| Crystal | Functional | E − E_start [eV] |
|---|---|---|
| Si: silicon with 1 B and 2 Zn added, and 1 Si removed, in charge state +1, structure a157de | PBEsol | -1.94 |